r²SCAN run on Cu21W11Se4S40 in C2 finished: formation energy with respect to competing phases = 27 meV atom⁻¹, total density of states (TDOS) at EF = 0.17 per eV per atom
r²SCAN run on Mo4Ti3Li3Si4N16 in #156 finished: formation energy with respect to competing phases = 32 meV atom⁻¹, atomisation energy per atom = 5.71 eV per atom, total density of states (TDOS) at EF = 0.06 per eV per atom
r²SCAN run on Sc2ReSi2 (scandium rhenium silicide) in #127 finished: formation energy with respect to competing phases = 6 meV atom⁻¹, total density of states (TDOS) at EF = 0.39 per eV per atom
r²SCAN run on Ni6Ag3Cd2In13 intermetallic in #156 finished: formation energy with respect to competing phases = 34 meV atom⁻¹, total density of states (TDOS) at EF = 0.32 per eV per atom